monoclinic LiNpF4 [#15] | r²SCAN shifted to the HSE06 gap | direct absorption onset at α = 1 μm⁻¹: 4.05 eV | calculated blueshift of the absorption onset from the bandgap: 0.02 eV | direct absorption onset at α = 10 μm⁻¹: 5.73 eV | direct contribution to the absorption coefficient at 589 nm: 0.00 per μm | ideal solar cell efficiency η (thickness L = 0.5 μm, direct absorption): 0.0 %
monoclinic Cs2CdH2Br6 [#12] | r²SCAN+rVV10 shifted to the HSE06 gap | direct absorption onset at α = 1 μm⁻¹: 4.27 eV | calculated blueshift of the absorption onset from the bandgap: 0.45 eV | direct absorption onset at α = 10 μm⁻¹: 4.96 eV | direct contribution to the absorption coefficient at 589 nm: 0.00 per μm | ideal solar cell efficiency η (thickness L = 0.5 μm, direct absorption): 0.0 %
LiBaZr2F11 [I4/m] | r²SCAN shifted to the HSE06 gap | direct absorption onset at α = 1 μm⁻¹: 8.33 eV | calculated blueshift of the absorption onset from the bandgap: 0.03 eV | direct absorption onset at α = 10 μm⁻¹: 8.62 eV | direct contribution to the absorption coefficient at 589 nm: 0.00 per μm | ideal solar cell efficiency η (thickness L = 0.5 μm, direct absorption): 0.0 %
monoclinic Li2CrCl4 [#15] | r²SCAN+U shifted to the HSE06 gap | direct absorption onset at α = 1 μm⁻¹: 3.43 eV | calculated blueshift of the absorption onset from the bandgap: 0.08 eV | direct absorption onset at α = 10 μm⁻¹: 6.13 eV | direct contribution to the absorption coefficient at 589 nm: 0.00 per μm | ideal solar cell efficiency η (thickness L = 0.5 μm, direct absorption): 1.2 %